Computed values

beta-GaSe (P63/mmc), under -0.8% of biaxial strain in the (0001) plane by PBE+D3(BJ) -> unit-cell parameter a 3.737 Å, unit-cell edge length c 16.07 Å; vs lab value: unstrained GaSe (β, hexagonal, P63/mmc): a = 3.742, c = 15.919 Å
trigonal PbGeC2 (#156) by r2SCAN meta-GGA -> atomic volume 15 Å^3/atom